DFT results

At the r²SCAN+rVV10 level, the reaction O-H* + O-SiCl3* → (O)2SiCl2* + HCl (later ligand exchange; following O-H* + SiCl4 → O-SiCl3* + HCl; the grafted Si is bonded to two O of the surface) on monoclinic HfO2(-111) bearing 2.3 terminal OH and 2.3 bridging OH per nm² (hydroxylated) (in-plane supercell area of 1.31 nm²) (remark: other bonds change too) shows a theoretical final-state band gap E_g of the thin slab (with surface states, without any gas-phase product) of 4.76 eV. At the HSE06 on r²SCAN geometries level, a Ga atom (bonded to 4 O; 3.91 Å from the defect) at interstitial H (charge -1; as H on metal; nearest metals Ga at 1.6 Å, Ga at 2.3 Å, Ga at 2.6 Å, Ga at 3.0 Å and Ga at 3.2 Å) in a-GaZnO (Ga:Zn = 5:1) (remark: such values missed their lab check; a learned potential made the glass; usually not the lowest form at this charge) shows a C_Q(⁷¹Ga) of -21.4 MHz. At the TASK level, zinc substituting for hafnium near the interface of amorphous HfO2 on amorphous In3GaZn2O8 (d = 0.9 Å from interface 2 into a-HfO2, local coordination 8 × O) (remark: one site in one model; includes a wider rearrangement of the stack; involves a charge at which the stack's own anions bond to each other; the same calculation in HSE06 missed its lab check) shows a defect effective U parameter centered on charge state 0 of 0.59 eV and a defect effective U parameter centered on charge state -1 of -0.24 eV. According to r²SCAN on HSE06 geometries, a vanadium dopant on a silicon site in 4H-SiC (4H polytype, charge 0, spin 1/2, on the quasi-cubic site of Si, about Cs symmetry, nucleus: C with 3 Si at 1.86 to 1.89 Å and 1 V at 1.95 Å, 1.95 Å from the atom with the most spin, mean of 3 alike) has a spin density integrated over the atom's Voronoi cell of -0.012 electrons.